DFT results

Formula  System  Method  WF [eV]
Sc1 Zn3 Zr1  slab model of the (010) surface, approximately 13 Å thick, indexed in the unit cell of the ordered structure  vdW-DF-cx  3.2